At the PET-MAD-S 1.6 (machine-learned potential) level, InGaSb2 (space group P3m1) (-1% biaxial strain in the (10-10) plane) shows a volume of 31.6 Å³ per atom.
According to B3LYP, half-Heusler BiCoZr (uniaxial strain ∥ [110]: +0.75%) has a computed band gap of 1.87 eV.
In the lab, ZrO2 (baddeleyite, P21/c) shows a formation enthalpy of -258.2 kcal/mol. According to SevenNet-0 (machine-learned potential), ZrO2 (space group I4/m) has a formation energy of -3.27 eV per atom.
According to DFT (LDA), SnTiO₄ (space group Cmmm, no. 65) (remark: without LO-TO splitting) has a highest zone-center phonon of 783 cm⁻¹.